- orthorhombic HgBrCl (Cmc2₁): r2SCAN+rVV10 net moment 0.0 μB per atom
- monoclinic Mg₂Mn₂CrO₈ (Cm): r2SCAN+U (remark: the magnetic order is undecided) largest atomic moment 2.66 μB, magnetisation 0.66 T, lead of parallel spins over the best other order 1 meV per magnetic atom
- rhombohedral Ca₃In₂Te₄ (R3̄m): DFT-r2SCAN net moment 0.0 μB per atom
- trigonal CaMn₂N₂ (P3̄m1): r2SCAN+rVV10 density 4.74 g/cm³, energy above competing phases 18 meV/atom, cohesive energy 4.53 eV/atom
- hexagonal CeOF₂ (P6₃/mmc): DFT-r2SCAN net moment 0.0 μB per atom
- tetragonal ordered Rb₀.₅K₀.₅FeF₃ (I422), transition: Néel: r2SCAN+U fit to orders Curie-Weiss temperature by the fit to orders -141 K, magnon bandwidth by the fit to orders 17 meV, magnon speed by the fit to orders 6.4 km/s
- β-Li₃N: r2SCAN, under hydrostatic pressure bulk modulus under hydrostatic pressure 72 GPa
- orthorhombic NaMnO₂ (Cmcm): r2SCAN+U+rVV10 calculated band gap 2.1 eV
- CuZnO(PO4) (C2/m): DFT-r2SCAN net moment 0.0 μB per atom
- trigonal CsNO₂ (P3₁21): r2SCAN+rVV10 volume 19 Å³ per atom
- hexagonal LiF (P6₃/mmc): DFT-r2SCAN electronic permittivity by r2SCAN 1.99 [experiment: LiF (Fm-3m): electronic permittivity 1.96]
- triclinic Na₃BiCdO₅ (P1̄), compare: mixture: RPBE against the same mixture energy in RPBE above the mixture of its competing phases 1 meV per atom
- cubic La₃Bi (Pm3̄m): DFT-PBE density 7.93 g/cm³, energy above competing phases 45 meV/atom, cohesive energy 4.33 eV/atom, states at Fermi level 1.34 per eV per atom
- KTcTlH9 (P3m1): DFT-r2SCAN volume 12 Å³ per atom
- orthorhombic Ca₃GaAs₃ (Pnma): r2SCAN+rVV10 density 4.06 g/cm³, energy above competing phases -21 meV/atom, cohesive energy 3.90 eV/atom [experiment: density 4.02 g/cm³ (orthorhombic, calculated from X-ray cell)]
- cubic Sb₂O₃ (Fd3̄m): DFT-r2SCAN density 5.37 g/cm³, energy above competing phases -59 meV/atom, cohesive energy 4.10 eV/atom [experiment: density 5.58 g/cm³ (senarmontite); Sb2O3 (phase not stated): cohesive energy 4.14 eV per atom (heats of formation)]
- trigonal LiInP₂Se₆ (P3̄1c): HSEsol calculated band gap 2.0 eV
- monoclinic Bi₂Ge₃Te₆ (Cm): r2SCAN+D4 energy of formation -0.1 eV per atom [experiment: Bi2Ge3Te6 (R-3m): formation enthalpy -234 kJ/mol]
- rhombohedral Na₂TlGdCl₆ (R3̄): r2SCAN+rVV10 (remark: the magnetic order is undecided) net moment 0.7 μB per atom
- trigonal K₂AgSbI₆ (P3̄): r2SCAN+rVV10 volume 41 Å³ per atom
- triclinic Cs₃CoFe₃O₈ (P1): r2SCAN+U energy of formation -1.6 eV per atom
- tetragonal Ag₂HgSnSe₄ (I4̄): DFT-HSE06 calculated least direct gap 0.53 eV
- PbCuVO4(OH) (Pnma): DFT-r2SCAN density 6.23 g/cm³, energy above competing phases -19 meV/atom, cohesive energy 4.81 eV/atom [experiment: density 5.9 g/cm³ (mottramite)]
- cubic Ni₃S₂ (P2₁3): DFT-r2SCAN energy of formation -0.3 eV per atom [experiment: Ni3S2 (hexagonal, R32): formation enthalpy -216.3 kJ/mol (298 K)]
- cubic GaCl (Fm3̄m): DFT-PBE calculated band gap 1.8 eV
- K3LaSb2 (I-42d): DFT-r2SCAN net moment 0.0 μB per atom
- orthorhombic MgNi₂Bi₄ (Cmcm): r2SCAN+rVV10 density 9.68 g/cm³, energy above competing phases -26 meV/atom, cohesive energy 3.23 eV/atom, states at Fermi level 0.41 per eV per atom
- triclinic OsSBr₉ (P1): r2SCAN+rVV10 largest atomic moment 1.58 μB, magnetisation 0.00 T, lead of parallel spins over the best other order -27 meV per magnetic atom
- rhombohedral Ag₂ScInS₄ (R3̄m): DFT-HSE06 calculated least direct gap 1.68 eV
- CH3SeCl3 (P-1): r2SCAN+D4 energy of formation -0.4 eV per atom
- tetragonal BaMoS₄ (I4₁/a): DFT-r2SCAN energy of formation -1.2 eV per atom
- ThCuPO (P4/nmm): r2SCAN+rVV10 volume 16 Å³ per atom